An O atom (bonded to 1 In and 2 Ga at 1.83 to 2.25 Å) in amorphous In-Ga oxide (In:Ga = 2:1) (defect-free, quenched sample 8) was studied in r²SCAN (remark: such values missed their lab check; a learned potential made the glass), where its nuclear quadrupole coupling constant C_Q of ¹⁷O equals 5.48 MHz and its quadrupolar asymmetry equals 0.31.
Within LAK on r2SCAN geometries, an O atom (bonded to 1 In, 1 Ga and 1 Zn; 2.82 Å from the defect) at an O vacancy holding one H (charge -1; as H on metal; the missing O was bonded to 3 In; nearest metals In at 1.8 Å, In at 2.3 Å, In at 2.5 Å, Zn at 2.9 Å and Ga at 3.0 Å) in amorphous In-Ga-Zn-O (In:Ga:Zn = 2:3:1) (remark: such values missed their lab check; a learned potential made the glass; metals trap two of the electrons, and in HSE06 such forms are almost never as stable as charge +1) is found to have a nuclear quadrupole coupling constant C_Q of ¹⁷O of 2.77 MHz.
An O atom (bonded to 4 Zn at 1.87 to 2.02 Å) (the lower in coupling of 2 such) in a-Ga-Zn-O (cation ratio Ga:Zn = 1:5) (undefected host, quenched structure no. 6) was studied in HSE06 on r2SCAN geometries (remark: such values missed their lab check; a learned potential made the glass; the sign means little, as η is near 1), where its nuclear quadrupole coupling constant C_Q of ¹⁷O equals -2.39 MHz.
An O atom (bonded to 2 In, 1 Ga and 1 Zn; 2.71 Å from the defect) at an O vacancy holding one H (charge -1; as H on metal; the missing O was bonded to 2 In and 2 Zn; nearest metals Zn at 1.8 Å, Zn at 1.9 Å, In at 2.4 Å, In at 3.1 Å and Zn at 3.5 Å) in amorphous In-Ga-Zn-O (In:Ga:Zn = 2:1:3) was studied in r²SCAN (remark: such values missed their lab check; a learned potential made the glass; the structure isn't a minimum in HSE06; it may ionize in a larger cell; metals trap two of the electrons, and in HSE06 such forms are almost never as stable as charge +1), where its nuclear quadrupole coupling constant C_Q of ¹⁷O equals -2.48 MHz and its quadrupolar asymmetry equals 0.50.
An O atom (bonded to 3 Ga; 2.76 Å from the defect) at an O vacancy holding two H (charge +2; as one H on metal and a hydroxyl; the missing O was bonded to 3 Ga; nearest metals Ga at 1.9 Å, Ga at 2.3 Å, Ga at 2.5 Å, Ga at 2.7 Å and Ga at 2.9 Å) in amorphous Ga2O3 was studied in r²SCAN (remark: such values missed their lab check; a learned potential made the glass), where its nuclear quadrupole coupling constant C_Q of ¹⁷O equals 4.71 MHz and its quadrupolar asymmetry equals 0.37.
An O atom (bonded to 3 Ga; 2.86 Å from the defect) at an O vacancy with one H 2.2 Å away (charge -1; as H on metal; the missing O was bonded to 2 Ga and 1 Zn; the metals nearest to the vacant site are Ga at 1.6 Å, Ga at 1.7 Å, Zn at 2.4 Å, Ga at 3.0 Å and Ga at 3.1 Å) in a-Ga-Zn-O (cation ratio Ga:Zn = 5:1) was studied in r²SCAN (remark: such values missed their lab check; a learned potential made the glass; metals trap two of the electrons), where its nuclear quadrupole coupling constant C_Q of ¹⁷O equals 5.75 MHz and its quadrupolar asymmetry equals 0.35.
An O atom (bonded to 1 In and 2 Ga; 2.71 Å from the defect) at an O vacancy holding one H (charge +1; as H on metal; the missing O was bonded to 1 In and 2 Ga; nearest metals Ga at 1.7 Å, Ga at 2.1 Å, In at 2.5 Å, Ga at 3.0 Å and Zn at 3.6 Å) in amorphous In-Ga-Zn oxide (In:Ga:Zn = 3:2:1) was studied in HSE06 on r2SCAN geometries (remark: such values missed their lab check; a learned potential made the glass; the sign means little, as η is near 1), where its nuclear quadrupole coupling constant C_Q of ¹⁷O equals 4.70 MHz.
An O atom (bonded to 1 In, 1 Ga and 1 Zn; 3.22 Å from the defect) at interstitial H (charge -1; as H on metal; nearest metals Zn at 1.8 Å, In at 2.0 Å, Zn at 2.0 Å, Ga at 3.1 Å and Zn at 3.6 Å) in amorphous In-Ga-Zn-O (In:Ga:Zn = 1:3:2) was studied in HSE06 on r2SCAN geometries (remark: such values missed their lab check; a learned potential made the glass; usually not the lowest form at this charge; includes a lasting rearrangement of the glass), where its nuclear quadrupole coupling constant C_Q of ¹⁷O equals 5.31 MHz.
An O atom (bonded to 4 In at 2.07 to 2.27 Å) in a-In-Zn-O (cation ratio In:Zn = 2:1) (undefected host, quenched structure no. 3) was studied in r²SCAN (remark: such values missed their lab check; a learned potential made the glass), where its nuclear quadrupole coupling constant C_Q of ¹⁷O equals -2.46 MHz and its quadrupolar asymmetry equals 0.67.
An O atom (bonded to 1 Ga and 3 Zn; 2.94 Å from the defect) at an O vacancy holding two H (charge 0; as two H on metals; the missing O was bonded to 4 Zn; nearest metals Zn at 1.8 Å, Zn at 2.1 Å, Zn at 2.4 Å, Zn at 2.8 Å and Ga at 3.4 Å) in amorphous In-Ga-Zn-O (In:Ga:Zn = 1:3:6) was studied in r²SCAN (remark: such values missed their lab check; a learned potential made the glass; the sign means little, as η is near 1), where its nuclear quadrupole coupling constant C_Q of ¹⁷O equals -2.09 MHz and its quadrupolar asymmetry equals 0.93.
An O atom (bonded to 2 In and 2 Ga; 2.99 Å from the defect) at an O vacancy holding two H (charge 0; as two H on metals; the missing O was bonded to 1 In, 1 Ga and 1 Zn; nearest metals Zn at 1.8 Å, Ga at 2.1 Å, In at 2.6 Å, Ga at 3.1 Å and Ga at 3.2 Å) in amorphous In-Ga-Zn oxide (In:Ga:Zn = 1:2:1) was studied in LAK on r2SCAN geometries (remark: such values missed their lab check; a learned potential made the glass), where its nuclear quadrupole coupling constant C_Q of ¹⁷O equals 2.48 MHz.
Within HSE06 on r2SCAN geometries, an O atom (bonded to 3 In; 2.67 Å from the defect) at interstitial H (charge -1; as H on metal; nearest metals In at 1.7 Å, In at 1.8 Å, In at 2.7 Å, Zn at 3.4 Å and Zn at 3.6 Å) in a-In-Zn-O (cation ratio In:Zn = 5:1) (remark: such values missed their lab check; a learned potential made the glass; usually not the lowest form at this charge) is found to have a nuclear quadrupole coupling constant C_Q of ¹⁷O of 5.86 MHz.
An O atom (bonded to 1 Ga and 3 Zn; 3.29 Å from the defect) at interstitial H (charge +1; as a hydroxyl; nearest metals Zn at 2.4 Å, Ga at 2.4 Å, Ga at 2.5 Å, Zn at 2.6 Å and Ga at 2.7 Å) in a-Ga-Zn-O (cation ratio Ga:Zn = 2:1) was studied in LAK on r2SCAN geometries (remark: such values missed their lab check; a learned potential made the glass), where its nuclear quadrupole coupling constant C_Q of ¹⁷O equals -1.50 MHz.
Within HSE06 on r2SCAN geometries, an O atom (bonded to 1 Ga and 2 Zn; to 1 Ga and 3 Zn without the defect; 1.98 Å from the defect) at interstitial H (charge -1; as a hydroxyl; nearest metals Zn at 2.5 Å, Ga at 2.5 Å, Zn at 2.6 Å, Zn at 2.7 Å and Zn at 3.0 Å) in a-Ga-Zn-O (cation ratio Ga:Zn = 1:2) (remark: such values missed their lab check; a learned potential made the glass; metals trap two of the electrons, and in HSE06 such forms are almost never as stable as charge +1; includes a lasting rearrangement of the glass) is found to have a nuclear quadrupole coupling constant C_Q of ¹⁷O of 4.69 MHz.
An O atom (bonded to 1 In and 2 Ga; 2.84 Å from the defect) at interstitial H (charge -1; as H on metal; nearest metals Ga at 1.5 Å, Ga at 2.6 Å, Ga at 2.7 Å, In at 2.8 Å and Ga at 3.1 Å) in a-In-Ga-O (cation ratio In:Ga = 1:5) was studied in LAK on r2SCAN geometries (remark: such values missed their lab check; a learned potential made the glass; usually not the lowest form at this charge; includes a lasting rearrangement of the glass), where its nuclear quadrupole coupling constant C_Q of ¹⁷O equals -5.10 MHz.
Within HSE06 on r2SCAN geometries, an O atom (bonded to 1 In and 2 Ga; 2.43 Å from the defect) at interstitial H (charge -1; as a hydroxyl; nearest metals Ga at 2.4 Å, Ga at 2.6 Å, In at 2.7 Å, Ga at 2.9 Å and In at 2.9 Å) in amorphous In-Ga oxide (In:Ga = 1:2) (remark: such values missed their lab check; a learned potential made the glass; metals trap two of the electrons, and in HSE06 such forms are almost never as stable as charge +1; includes a lasting rearrangement of the glass) is found to have a nuclear quadrupole coupling constant C_Q of ¹⁷O of 4.46 MHz.